* Na5CoO4F2 (space group P-1): r2SCAN maximum local magnetic moment 2.86 μB, Js 0.00 T, energy of the lowest non-ferromagnetic order relative to the ferromagnetic state -41 meV per magnetic atom
* double perovskite Sr2NiUO6: r2SCAN formation enthalpy -2.9 eV per atom
* AgInSe2 (silver indium diselenide) (space group R-3m): r2SCAN+rVV10 net magnetic moment μ 0.0 μB/atom
* LaIrC2 (space group P41): r2SCAN net magnetic moment μ 0.0 μB/atom